CdZn3SeS2Te (Pmm2) by PBE -> ΔE_mix vs. Pmm2 CdZn3Se3Te and Pmm2 CdZn3S3Te 5.940 meV per atom